Simulation summary

| Formula | Space group | Case | Functional | Remark | Result |
|---|---|---|---|---|---|
| GaBa2GeN | P2_1/m | potassium incorporated on the barium sublattice (K_Ba), site 2e at 0.19 0.25 0.38, in the growth that favours it most | r2SCAN+rVV10 with HSE06 band edges | - | E_form at the VBM (q = 0) 0.92 eV; E_form at the VBM (q = -1) 0.93 eV |
| cubic Sc2O3 | Ia-3 | interstitial W, in the growth that favours it most | r2SCAN with HSE06 band edges | further charges may be stable | E_form at the VBM (q = +6) -9.70 eV; E_form at the VBM (q = +5) -8.09 eV; E_form at the VBM (q = +4) -6.09 eV; E_form at the VBM (q = +3) -3.71 eV; E_form at the VBM (q = +2) -0.79 eV; E_form at the VBM (q = +1) 2.29 eV |